At the r2SCAN level, TaMo<sub>6</sub> (space group R-3) (remark: metallic, and in good metals electrons carry most of the heat) shows a bulk-to-shear modulus ratio of 2.19, a longitudinal sound velocity of 6.13 km/s, a transverse elastic wave velocity v<sub>t</sub> of 3.26 km/s, an average sound velocity of 3.65 km/s, a Debye temperature (Θ<sub>D</sub>) of 432 K and a minimum lattice thermal conductivity κ<sub>min</sub> of 1.1 W/(m K).
According to r2SCAN, TiTa2W2Mo4 (space group C2/m) (remark: metallic, and in good metals electrons carry most of the heat) has a bulk-to-shear modulus ratio of 2.38, a longitudinal sound velocity of 5.36 km/s, a transverse elastic wave velocity v<sub>t</sub> of 2.78 km/s, an average sound velocity of 3.11 km/s, a Debye temperature (Θ<sub>D</sub>) of 366 K and a minimum lattice thermal conductivity κ<sub>min</sub> of 0.95 W/(m K).
At the r2SCAN level, YZrCo<sub>2</sub>Zn (space group Imm2) (remark: metallic, and in good metals electrons carry most of the heat) shows a bulk-to-shear modulus ratio of 2.69, a longitudinal sound velocity of 4.83 km/s, a transverse elastic wave velocity v<sub>t</sub> of 2.41 km/s, an average sound velocity of 2.70 km/s, a Debye temperature (Θ<sub>D</sub>) of 313 K and a minimum lattice thermal conductivity κ<sub>min</sub> of 0.81 W/(m K).
According to r2SCAN, Mn<sub>3</sub>Al<sub>5</sub> (space group Cmmm) (remark: metallic, and in good metals electrons carry most of the heat) has a bulk-to-shear modulus ratio of 1.15, a longitudinal sound velocity of 6.97 km/s, a transverse elastic wave velocity v<sub>t</sub> of 4.42 km/s, an average sound velocity of 4.87 km/s, a Debye temperature (Θ<sub>D</sub>) of 599 K and a minimum lattice thermal conductivity κ<sub>min</sub> of 1.5 W/(m K).
According to r2SCAN, Y<sub>5</sub>Co<sub>2</sub>B<sub>6</sub> (space group R-3m) (remark: metallic, and in good metals electrons carry most of the heat) has a bulk-to-shear modulus ratio of 1.34, a longitudinal sound velocity of 6.24 km/s, a transverse elastic wave velocity v<sub>t</sub> of 3.81 km/s, an average sound velocity of 4.21 km/s, a Debye temperature (Θ<sub>D</sub>) of 507 K and a minimum lattice thermal conductivity κ<sub>min</sub> of 1.3 W/(m K).
At the r2SCAN level, europium(III) tungstate (Eu<sub>2</sub>W<sub>3</sub>O<sub>12</sub>) (space group C2/c) shows a bulk-to-shear modulus ratio of 2.08, a longitudinal sound velocity of 3.99 km/s, a transverse elastic wave velocity v<sub>t</sub> of 2.16 km/s, an average sound velocity of 2.41 km/s, a Debye temperature (Θ<sub>D</sub>) of 298 K and a minimum lattice thermal conductivity κ<sub>min</sub> of 0.80 W/(m K).
According to r2SCAN, Cr1 H1 La1 O5 (space group P2_1/c, monoclinic) has a bulk-to-shear modulus ratio of 2.85, a longitudinal sound velocity of 5.01 km/s, a transverse elastic wave velocity v<sub>t</sub> of 2.45 km/s, an average sound velocity of 2.75 km/s, a Debye temperature (Θ<sub>D</sub>) of 347 K and a minimum lattice thermal conductivity κ<sub>min</sub> of 0.99 W/(m K).
At the r2SCAN+rVV10 level, K3BiSe3 (space group P213) shows a bulk-to-shear modulus ratio of 1.68, a longitudinal sound velocity of 2.69 km/s, a transverse elastic wave velocity v<sub>t</sub> of 1.55 km/s, an average sound velocity of 1.72 km/s, a Debye temperature (Θ<sub>D</sub>) of 161 K and a minimum lattice thermal conductivity κ<sub>min</sub> of 0.32 W/(m K).
According to r2SCAN, ScNbAl<sub>4</sub> (space group F-43m) (remark: metallic, and in good metals electrons carry most of the heat) has a bulk-to-shear modulus ratio of 1.18, a longitudinal sound velocity of 7.99 km/s, a transverse elastic wave velocity v<sub>t</sub> of 5.04 km/s, an average sound velocity of 5.55 km/s, a Debye temperature (Θ<sub>D</sub>) of 646 K and a minimum lattice thermal conductivity κ<sub>min</sub> of 1.5 W/(m K).
According to r2SCAN, SrAu3Si (space group P4/nmm) (remark: metallic, and in good metals electrons carry most of the heat) has a bulk-to-shear modulus ratio of 3.29, a longitudinal sound velocity of 3.37 km/s, a transverse elastic wave velocity v<sub>t</sub> of 1.57 km/s, an average sound velocity of 1.77 km/s, a Debye temperature (Θ<sub>D</sub>) of 189 K and a minimum lattice thermal conductivity κ<sub>min</sub> of 0.47 W/(m K).
According to r2SCAN, MnNi2Al3 (space group P4/mmm) (remark: metallic, and in good metals electrons carry most of the heat) has a bulk-to-shear modulus ratio of 1.67, a longitudinal sound velocity of 6.47 km/s, a transverse elastic wave velocity v<sub>t</sub> of 3.73 km/s, an average sound velocity of 4.14 km/s, a Debye temperature (Θ<sub>D</sub>) of 533 K and a minimum lattice thermal conductivity κ<sub>min</sub> of 1.4 W/(m K).
According to r2SCAN, Nb<sub>14</sub>AlSn (space group P4/mmm) (remark: metallic, and in good metals electrons carry most of the heat) has a bulk-to-shear modulus ratio of 4.24, a longitudinal sound velocity of 5.16 km/s, a transverse elastic wave velocity v<sub>t</sub> of 2.19 km/s, an average sound velocity of 2.47 km/s, a Debye temperature (Θ<sub>D</sub>) of 280 K and a minimum lattice thermal conductivity κ<sub>min</sub> of 0.77 W/(m K).
According to r2SCAN, Ca<sub>5</sub>Co<sub>2</sub>N<sub>6</sub> (space group C2/c) has a bulk-to-shear modulus ratio of 1.96, a longitudinal sound velocity of 6.74 km/s, a transverse elastic wave velocity v<sub>t</sub> of 3.72 km/s, an average sound velocity of 4.14 km/s, a Debye temperature (Θ<sub>D</sub>) of 507 K and a minimum lattice thermal conductivity κ<sub>min</sub> of 1.3 W/(m K).
At the r2SCAN level, 3c-Fe<sub>7</sub>Se<sub>8</sub> shows a bulk-to-shear modulus ratio of 2.29, a longitudinal sound velocity of 4.14 km/s, a transverse elastic wave velocity v<sub>t</sub> of 2.18 km/s, an average sound velocity of 2.43 km/s, a Debye temperature (Θ<sub>D</sub>) of 275 K and a minimum lattice thermal conductivity κ<sub>min</sub> of 0.68 W/(m K). Experimentally, Fe7Se8 (phase not stated) has a Debye temperature of 248 K.
According to r2SCAN+rVV10, FrICl6 (space group R-3m) has a bulk-to-shear modulus ratio of 2.40, a longitudinal sound velocity of 2.41 km/s, a transverse elastic wave velocity v<sub>t</sub> of 1.25 km/s, an average sound velocity of 1.40 km/s, a Debye temperature (Θ<sub>D</sub>) of 131 K and a minimum lattice thermal conductivity κ<sub>min</sub> of 0.27 W/(m K).
At the r2SCAN level, Ca<sub>7</sub>Mg<sub>6</sub>Si<sub>14</sub> (space group P6/mmm) (remark: metallic, and in good metals electrons carry most of the heat) shows a bulk-to-shear modulus ratio of 1.36, a longitudinal sound velocity of 6.99 km/s, a transverse elastic wave velocity v<sub>t</sub> of 4.26 km/s, an average sound velocity of 4.71 km/s, a Debye temperature (Θ<sub>D</sub>) of 496 K and a minimum lattice thermal conductivity κ<sub>min</sub> of 1.1 W/(m K).